Crystal; Symmetry; Case; Theory; Result
Co; -; (10-10) film, about 11 Å thick; DFT-PBE; calculated band gap 0.0 eV
monoclinic SnSSe; Cm; atomically thin sheet, 2 layers thick; PBE+D3(BJ); cleavage energy 0.4 J/m2